Simulation summary

Task: estimate the PET-OMat-S (machine-learned potential) result for La2Pd2Cu in Immm.
Answer: lowest optical phonon at the zone centre (negative if imaginary) 73.45 cm⁻¹

Task: estimate the PET-OMat-S (machine-learned potential) result for TiMoSi in P-62m.
Answer: lowest optical phonon at the zone centre (negative if imaginary) 97.42 cm⁻¹

Task: estimate the PBEsol result for Pd4Au5 in I4/mmm.
Answer: lowest optical phonon at the zone centre (negative if imaginary) 85.69 cm⁻¹

Task: estimate the PET-OMAD-S (machine-learned potential) result for CaY2Se4 in Imma.
Answer: lowest optical phonon at the zone centre (negative if imaginary) 57.27 cm⁻¹

Task: estimate the LDA result for In2Po5 in C2/m.
Answer: lowest optical phonon at the zone centre (negative if imaginary) 26.46 cm⁻¹

Q: What does rigid-ion Morse (force field) give for GdCuO2 in R-3m (remark: doubtful: it relaxed to a cell whose proportions differ from the given one's by over 8%)?
A: The lowest optical phonon at the zone centre (negative if imaginary) is 24.16 cm⁻¹.

Task: estimate the PET-OMAD-S (machine-learned potential) result for Rh3BSn in I4/mcm.
Answer: lowest optical phonon at the zone centre (negative if imaginary) 74.81 cm⁻¹

Q: What does PBEsol give for LaYRuPd in F-43m?
A: The lowest optical phonon at the zone centre (negative if imaginary) is 68.40 cm⁻¹.

Task: estimate the PBEsol result for Ti5AuIn4 in P4/mmm.
Answer: lowest optical phonon at the zone centre (negative if imaginary) 47.83 cm⁻¹

Task: estimate the PBEsol result for PbCd3S4 in Cm.
Answer: lowest optical phonon at the zone centre (negative if imaginary) 32.79 cm⁻¹

Q: What does PET-OMat-S (machine-learned potential) give for Hf4GeSi in I422?
A: The lowest optical phonon at the zone centre (negative if imaginary) is 96.33 cm⁻¹.

Q: What does PBEsol give for BaAl2Sn2 in P4/nmm?
A: The lowest optical phonon at the zone centre (negative if imaginary) is 50.17 cm⁻¹.